Calculated properties

DFT (PBEsol) gives BiCrO3 (R-3c) (remark: not the ground state) a net magnetic moment of 0.60 μB per atom. Experiment gives BiCrO3 (C2/c) a saturation moment per atom of 0.01 μB (in a saturating field, approximate weak net moment of antiferromagnet, below 120 K).
LAK gives Cr1 Mo1 W2 (Fm3̄m) (on the lattice of V2MoCr) a net magnetic moment of 0.06 μB per atom.